Calculated properties

- Ge3SSe2 (space group Immm): r2SCAN meta-GGA theoretical band gap 0.00 eV